Within B3LYP-D4/C-PCM, the intermediate that forms when the F⁻ ion cleaves the Mo–O bond of an aqueous MoO2(OH)-OMoO2OH cluster representing MoO3 (1 further explicit water, etchant at 1 mol/L, a path on which the metal first binds the new group; at this point: with the bond whole and a new group other than water on the metal) is found to have a Mo-O bond distance (bond to the leaving group) of 1.900 Å, a new Mo–F bond length of 1.926 Å and an entering group–reaction centre–leaving group bond angle of 149 degrees.